r²SCAN run on Ti at the (20-21)[1-210] symmetric tilt grain boundary in hcp Ru, one solute atom per 0.72 nm² (remark: this method missed its lab check) finished: segregation energy at the preferred site with respect to the substitutional position in bulk Ru (negative = exothermic) = -0.49 eV